{"formula": "HfTiSi2", "sg": "P21/m", "xc": "optB86b-vdW", "remark": "doubtful: it includes the strain energy of another functional's geometry", "enthalpy of formation [eV/atom]": -0.8}